Compound; Case; Method; Remark; Initial-state chemical shift of the Zn 1s binding energy from its mean in the defect-free film [eV]; Initial-state Zn 1s core-level shift (CLS) from the same atom's binding energy in the pristine structure [eV]
amorphous InGaZnO4; "Zn atom (bonded to 5 O; 2.51 Å from the defect) at interstitial H (charge +1; as a hydroxyl; nearest metals Ga at 2.4 Å, Zn at 2.5 Å, Zn at 2.7 Å, Zn at 2.8 Å and Ga at 2.9 Å)"; DFT-r2SCAN; "not checked against measurements; a learned potential made the glass; includes a lasting rearrangement of the glass; without the cell's charged background, about 0.2 eV higher per unit of positive charge; with the core hole its sign may differ"; -0.08; 0.07